Calculated properties

compound & case & functional & remark & result \\
\hline
H-terminated Si(110) (one H per surface Si atom) & etch step H2O2(g) → H2O (near the surface, with no covalent bond to it) + O (on the site's own Si and its neighbour Si), with the surface's Si-Si (the named bond) parted (the first reaction of H2O2 near the Si-Si chain bond of (*Si)(*SiH)2Si(OH)), periodic slab with a lateral area of 1.25 nm² & r²SCAN+rVV10 & this method missed its lab check on barriers; a structure isn't fully relaxed; another bond may react more easily & activation energy from the adsorbed state 0.75 eV; saddle-point energy relative to the separated-reactant asymptote 0.33 eV; reverse barrier 5.47 eV \\
β-Si3N4(0001) with 6.0 NH2 and 6.0 NH per nm² & etch step (*N)2(*NH)Si(SH) + HCl(g) → (*N)2(*NH)SiCl + H2S(g) (HCl replacing SH), 1.50 nm² cell & HSE06-D3(BJ)//r²SCAN+rVV10 with a CCSD(T) cluster correction & r2SCAN+rVV10 missed its lab check on barriers; a higher saddle may lie on the way; a lower path may exist; a proton is already shared or passed in the adsorbed state; the saddle may be that of another motion & activation energy from the adsorbed state 2.42 eV \\
Ge(111), with one H on each top Ge atom & etch step (*Ge)3Ge(CH3) + H2O(g) → (*Ge)2Ge(CH3)(OH) + *GeH (H2O breaking the Ge-Ge back bond), 1.25 nm² cell & HSE06-D3(BJ)//r²SCAN+rVV10 & r2SCAN+rVV10 missed its lab check on barriers & activation energy from the adsorbed state 2.28 eV; saddle-point energy relative to the separated-reactant asymptote 2.16 eV; reverse barrier 1.03 eV; overall activation energy (maximum energy increase from any state to any subsequent state) 2.28 eV \\
SiO₂(101) (α-cristobalite, 4.9 single silanols/nm²) & reaction O-H* + SnEt4 → O-SnEt3* + C2H6 (first ligand exchange), periodic cell with a 1.63 nm² cross section & RPBE//r²SCAN+rVV10 & r2SCAN+rVV10 missed its lab check on barriers & activation energy from the adsorbed state 1.04 eV; saddle-point energy relative to the reactant asymptote 1.56 eV; reverse activation energy relative to the adsorbed products 2.15 eV; effective barrier with desorption included (largest climb from any state to a later one along the reaction path) 1.56 eV \\
adsorbate-free m-WO₃(001) & etch step CHF3(g) → CHF2 (on 1 O) + F (on 1 W) (CHF3 breaking its C-F bond), lateral cell area of 1.08 nm² & RPBE//r²SCAN+rVV10 & not checked against measurements; a lower path may exist & activation energy from the adsorbed state 1.93 eV; saddle-point energy relative to the separated reactants 2.15 eV; reverse barrier 1.62 eV; overall energy barrier (largest energy rise from any state to any later state) 2.15 eV \\